Calculated properties

Ga2AlSbAs2 [#8] by r²SCAN -> mean distance between the antimony site and the 4 closest atoms 2.631 Å